Simulation summary

With TASK on r2SCAN geometries, we obtain for BN in the cubic F-43m structure with 3.12% of the N atoms replaced by Se (2.7×10²¹ cm⁻³) (non-SOC calculation, ordered array of neutral impurities, host at its undoped r2SCAN lattice constants) (remark: not checked against measurements) a Fermi level relative to the conduction band minimum in the rigid-band model of the undoped host with the same number of electrons of 0.785 eV and a D(E$_{F}$) for rigid bands of the pure host at matched electron density of 5.5e+21 per eV per cm³.
With HSE06 on r2SCAN geometries, we obtain for SnO$_{2}$:I (P42/mnm, 3.12% of the O sublattice, [I] = 1.7×10²¹ cm⁻³) (neutral dopants repeated periodically, r2SCAN lattice constants of the undoped host, site symmetry m (C$_{s}$), SOC neglected) (remark: not checked against measurements; the host is distorted throughout the cell; another form is close in energy, and other methods may prefer it; the Fermi level is uncertain) an ε$_{F}$ − ε$_{c}$ of 1.589 eV.
With LAK on r2SCAN geometries, we obtain for Te-substituted InN (P63mc, N-site dopant fraction 2.78%, dopant density 8.9×10²⁰ cm⁻³) (non-SOC calculation, ordered array of neutral impurities, host at its undoped r2SCAN lattice constants) (remark: not checked against measurements) an ε$_{F}$ − ε$_{c}$ of 1.500 eV.
With HSE06 on r2SCAN geometries, we obtain for ZnSe (space group F-43m) doped with Br to 1.4×10²¹ cm⁻³ (6.25% substitution of Se) (non-SOC calculation, ordered array of neutral impurities, host at its undoped r2SCAN lattice constants) (remark: not checked against measurements; the sampled k-points may miss some valleys) an ε$_{F}$ − ε$_{c}$ of 1.461 eV.
With r2SCAN meta-GGA, we obtain for Si3Ge (P-4m2) with Sb on 1.56% of the Ge sites (1.9×10²⁰ cm⁻³) (ordered alloy, periodic array of neutral dopants, at the undoped r2SCAN lattice, no spin-orbit coupling) (remark: not checked against measurements; the sampled k-points may miss some valleys) a height of the Fermi level above the conduction band bottom in the undoped crystal with the same free-electron density and a uniform neutralising background of 0.225 eV.
With r2SCAN meta-GGA, we obtain for BAs (space group F-43m) doped with Sn to 2.3×10²¹ cm⁻³ (6.25% substitution of B) (non-SOC calculation, ordered array of neutral impurities, host at its undoped r2SCAN lattice constants) (remark: not checked against measurements) a height of the Fermi level above the conduction band bottom in the undoped crystal with the same free-electron density and a uniform neutralising background of 0.442 eV.
Calculations on MgZnO2 (Pmc21) with Ce on 12.5% of the Zn sites (2.6×10²¹ cm⁻³) (ordered alloy, periodic array of neutral dopants, at the undoped r2SCAN lattice, no spin-orbit coupling) with r2SCAN meta-GGA (remark: not checked against measurements; dopant states pin the Fermi level, so the carrier count is an estimate) yield a Fermi level relative to the conduction band minimum in the rigid-band model of the undoped host with the same number of electrons of 1.353 eV and a D(E$_{F}$) for rigid bands of the pure host at matched electron density of 2.9e+21 per eV per cm³.
Calculations on bromine-doped ZnTe (F-43m) with a dopant concentration of 2.8×10²⁰ atoms/cm³ (1.56% of the tellurium replaced) (neutral dopants in a periodic supercell, lattice constants fixed at the undoped r2SCAN+rVV10 values, without SOC) with LAK on r2SCAN geometries (remark: not checked against measurements; the sampled k-points may miss some valleys) yield a height of the Fermi level above the conduction band bottom in the undoped crystal with the same free-electron density and a uniform neutralising background of 0.395 eV.
Calculations on GaAs (F-43m) with Hf on 3.12% of the Ga sites (6.9×10²⁰ cm⁻³) (periodic array of neutral dopants, at the undoped r2SCAN lattice, no spin-orbit coupling) with r2SCAN meta-GGA (remark: not checked against measurements; dopant states pin the Fermi level, so the carrier count is an estimate) yield a Fermi level relative to the conduction band minimum in the rigid-band model of the undoped host with the same number of electrons of 0.370 eV and a D(E$_{F}$) for rigid bands of the pure host at matched electron density of 1.2e+20 per eV per cm³.
With TASK on r2SCAN geometries, we obtain for Mo-substituted ZnO (P63mc, Zn-site dopant fraction 1.39%, dopant density 5.9×10²⁰ cm⁻³) (neutral dopants in a periodic supercell, lattice constants fixed at the undoped r2SCAN values, 3m site symmetry, without SOC) (remark: not checked against measurements) a Fermi level relative to the conduction band minimum in the rigid-band model of the undoped host with the same number of electrons of 1.139 eV and a D(E$_{F}$) for rigid bands of the pure host at matched electron density of 2e+21 per eV per cm³.
With r2SCAN meta-GGA, we obtain for α-Ga$_{2}$O$_{3}$ (R-3c) doped with F on 1.04% of the O sites (6.5×10²⁰ cm⁻³) (non-SOC calculation, ordered array of neutral impurities, host at its undoped r2SCAN lattice constants) (remark: not checked against measurements) a height of the Fermi level above the conduction band bottom in the undoped crystal with the same free-electron density and a uniform neutralising background of 0.885 eV.
Calculations on SrTiO$_{3}$ in the cubic Pm-3m structure with 6.25% of the Sr atoms replaced by La (1.0×10²¹ cm⁻³) (non-SOC calculation, ordered array of neutral impurities, host at its undoped r2SCAN lattice constants) with TASK on r2SCAN geometries (remark: not checked against measurements; forms that distort the whole host were lower) yield a height of the Fermi level above the conduction band bottom in the undoped crystal with the same free-electron density and a uniform neutralising background of 0.140 eV.
With LAK on r2SCAN geometries, we obtain for MgZnO2 (Pmc21) with Ta on 6.25% of the Mg sites (1.3×10²¹ cm⁻³) (ordered alloy, periodic array of neutral dopants, at the undoped r2SCAN lattice, site symmetry 1, no spin-orbit coupling) (remark: not checked against measurements; another form is close in energy, and other methods may prefer it) an ε$_{F}$ − ε$_{c}$ of 0.651 eV.